Calculated properties

r²SCAN predicts that Cs2AgCdCl6 (I4/mmm) has a largest atomic moment of 0.33 μB, a magnetisation of 0.00 T and a lead of parallel spins over the best other order of -11.9 meV per magnetic atom.
r2SCAN+U predicts that orthorhombic Fe2BiLiO6 (#43) has a largest atomic moment of 3.97 μB, a magnetisation of 0.00 T and a lead of parallel spins over the best other order of -27 meV per magnetic atom.
r2SCAN+rVV10 gives orthorhombic CrZnS2 (#24) a largest atomic moment of 3.30 μB, a magnetisation of 0.59 T, a size of the spin polarisation at Fermi level of 100 % and a lead of parallel spins over the best other order of 5 meV per magnetic atom.
r2SCAN+U gives trigonal Co3Na2Sb2O7 (#143) a largest atomic moment of 2.46 μB, a magnetisation of 0.00 T and a lead of parallel spins over the best other order of -36 meV per magnetic atom.
r²SCAN predicts that NiAs-type CoSb has a largest atomic moment of 0.72 μB, a magnetisation of 0.00 T, a size of the spin polarisation at Fermi level of 0.0 % and a lead of parallel spins over the best other order of -14 meV per magnetic atom.
r²SCAN predicts that rhombohedral Y3EuLaN5 (#160) (remark: the magnetic order is undecided) has a largest atomic moment of 6.21 μB, a magnetisation of 0.00 T and a size of the spin polarisation at Fermi level of 0.0 %.
r2SCAN+rVV10 gives tetragonal SnGa2Mn4Ti (#139) a largest atomic moment of 3.51 μB, a magnetisation of 1.15 T and a size of the spin polarisation at Fermi level of 33 %.
r²SCAN predicts that monoclinic Cu2Li2O3 (#12) has a largest atomic moment of 0.58 μB, a magnetisation of 0.00 T and a lead of parallel spins over the best other order of -125 meV per magnetic atom.
r²SCAN gives RbNiFeF6 (P-6m2) a largest atomic moment of 3.93 μB, a magnetisation of 0.00 T and a lead of parallel spins over the best other order of -59 meV per magnetic atom.
r2SCAN+rVV10 predicts that orthorhombic NiK2As2 (#63) (remark: the magnetic order is undecided) has a largest atomic moment of 0.12 μB, a magnetisation of 0.04 T and a size of the spin polarisation at Fermi level of 36 %.
r2SCAN+U predicts that tetragonal Ni2AsO4Cl (#141) has a largest atomic moment of 1.67 μB, a magnetisation of 0.00 T and a lead of parallel spins over the best other order of -17 meV per magnetic atom.
r2SCAN+U gives rhombohedral Co4SrCsO7 (#146) a largest atomic moment of 2.74 μB, a magnetisation of 0.06 T and a lead of parallel spins over the best other order of -95 meV per magnetic atom.